Computed values

Q: What does HSE06 give for N-vacancy defect near the interface between Al2O3 and Al0.25Ga0.75N(0001) (Ga-face (0001) Al0.25Ga0.75N/Al2O3 interface 1, 1.5 Å on the Al0.25Ga0.75N side, bonded to 1 Al + 3 Ga) (remark: one site in one model; a metastable level; the defect moves or rebonds away from this site; not converged with the cell's size; this method missed its lab check; includes rebonding)?
A: The vertical level above valence band of Al0.25Ga0.75N (charge +2 to +1) is 2.83 eV, the relaxation energy after the vertical transition (charge +2 to +1) is 1.26 eV, the vertical level above valence band of Al0.25Ga0.75N (charge +1 to +2) is 0.35 eV, the relaxation energy after the vertical transition (charge +1 to +2) is 1.22 eV and the mass-weighted displacement ΔQ between the charge states (+2/+1) is 3.9 amu^½ Å.